Computed values

crystal, case, method, remark, energy released on relaxing charge state +1 from the equilibrium geometry of charge state +2 to its own [eV], "Huang–Rhys factor in charge state +1, starting from the geometry of charge state +2"
Si, "complex formed by a substitutional Sb impurity and interstitial F, net spin moment: 0 μB for charge +2, 1 μB for charge +1", hybrid DFT (HSE06), one charge is never the lowest (negative U); the pair isn't bound at some charges; from an extrapolated curve; such values missed their lab check, 0.08, 5.9